Simulation summary

one-shot HSE06 on r2SCAN+rVV10 orbitals and geometries gives an isolated slab with 3 metal-atom layers built from bulk ferroelectric Pca21 ZrO2 in the (111) orientation (polar along c, both faces bare) (remark: not checked against measurements; the k-mesh can miss a band edge) an ionization potential of the positively poled surface of 7.15 eV, an ionization potential (IP) of the negative polar face of 7.92 eV, an electron affinity (EA) on the face with positive polarisation charge of 2.24 eV, an electron affinity (EA) on the face with negative polarisation charge of 3.01 eV and a computed band gap E_g (counting any surface states) of 4.90 eV.
r2SCAN+rVV10 predicts that a freestanding Hf0.5Zr0.5O2 membrane with (111) faces and 3 cation layers, derived from the monoclinic P21/c polymorph (alternately stacked Hf and Zr planes, 2 F replacing one O at a coverage of 4 substitution(s) per 49 Å² cell on each face) (remark: not checked against measurements; the k-mesh can miss a band edge) has an ionisation energy (mean of both faces) of 10.04 eV, an EA (average of both surfaces) of 5.33 eV and a computed band gap E_g (counting any surface states) of 4.70 eV.
HSE06 on r2SCAN+rVV10 geometries predicts that a freestanding HfO2 membrane with (010) faces and 6 cation layers, derived from the monoclinic P21/c polymorph (pristine surfaces, ε_biaxial = +3%) (remark: not checked against measurements; the k-mesh can miss a band edge) has an ionisation energy (mean of both faces) of 8.76 eV, an EA (average of both surfaces) of 3.45 eV and a computed band gap E_g (counting any surface states) of 5.31 eV.